Computed values

zinc-blende GeSi (No. 216), substitutional nitrogen impurity at the silicon site, an ordered alloy, charge +1, atom: Si with 4 Ge at 2.39 to 2.45 Å, 3.8 Å from the defect by PBEsol ΔSCF on r²SCAN geometries (remark: such values missed their lab check; one k-point can split like atoms by about 0.3 eV; the frozen core may make Si's shifts 10 to 20% too large) -> Si 2p XPS chemical shift relative to the defect-free host 0.26 eV
4H-silicon carbide, complex of a fluorine interstitial defect and a fluorine interstitial defect, 4H polytype, charge 0, atom: Si with 2 F at 1.67 to 1.86 Å and 3 C at 1.86 to 1.91 Å, 1.7 Å from the defect by PBEsol ΔSCF on r²SCAN geometries (remark: such values missed their lab check; the frozen core may make Si's shifts 10 to 20% too large) -> ΔEB(Si 2p) relative to the same site in the perfect lattice 1.07 eV, Si 2p binding energy minus its site-averaged value in the defect-free lattice 1.09 eV
SiO2/Si(001) stack (structure 3), Si atom (bonded to 4 O at 1.62 to 1.63 Å; 4.1 Å into the amorphous SiO2 from the interface) in a stack by r²SCAN ΔSCF on HSE06 geometries (remark: atoms' shifts narrowly missed their lab check; one small model of the interface; the frozen core made Si's shifts 12% too large in test molecules; includes this model's interface dipole) -> Si 2p core-electron binding energy shift (ΔCEBE), with the average inside the silicon set to zero 4.52 eV
4H-SiC(11-20)/SiO2 interface structure, Si atom (bonded to 3 O at 1.62 to 1.63 Å and 1 Si at 2.46 Å; 1.3 Å from the defect's centre; 4.5 Å into the amorphous SiO2 from the interface) at an O vacancy (charge 0; 4.0 Å into the amorphous SiO2 from the interface) in a stack by PBEsol ΔSCF on HSE06 geometries (remark: atoms' shifts narrowly missed their lab check; one small model of the interface; the frozen core made Si's shifts 12% too large in test molecules) -> Si 2p BE shift vs. the same atom without the defect -0.60 eV, initial-state term of ΔEB(Si 2p) relative to the same atom in the defect-free model -0.13 eV, final-state relaxation contribution to the Si 2p BE shift vs. the same atom with no defect -0.47 eV